Calculated properties

Q: What does rev-vdW-DF2 give for ordered AsSe$_{0.5}$S$_{0.5}$ in Pc?
A: The mean atomic volume is 26 Å³ per atom.

Q: What does DFT (r2SCAN) give for SrHgSbH in P3m1?
A: The calculated band gap is 0.5 eV.

Task: estimate the hybrid DFT (HSE06) result for AlO(OH) (aluminum oxyhydroxide) in Pmn2$_1$.
Answer: calculated smallest direct band-gap energy E$_g$,dir 7.95 eV

Task: estimate the DFT (r2SCAN) result for As$_2$MoTi in P2$_1$/m.
Answer: net magnetic moment μ 0.0 μB per atom